Computed values

Crystal  System  Theory  Remark  Result
gaseous TaCl5(SMe2)  name: pentachloro(dimethyl sulfide)tantalum  binary-encounter-Bethe (BEB) theory on Hartree-Fock orbitals with an ωB97M-V threshold  not checked against measurements; Hartree-Fock's electronic state may differ from DFT's  total electron-impact ionization cross section at 12 eV 0.344 Å²; total electron-impact ionization cross section at 15 eV 2.82 Å²; total electron-impact ionization cross section at 20 eV 9.42 Å²; total electron-impact ionization cross section at 30 eV 18.5 Å²; total electron-impact ionization cross section at 50 eV 25.9 Å²; total electron-impact ionization cross section at 70 eV 27.4 Å²
an extra Mo atom in amorphous SiOCN with 11% H  charge +1, Fermi level at mid-gap, mean over cells' lowest sites  HSE06 on r2SCAN geometries  not checked against measurements; the glass is a bond-switching model  solution energy (against a free Mo atom) -1.65 eV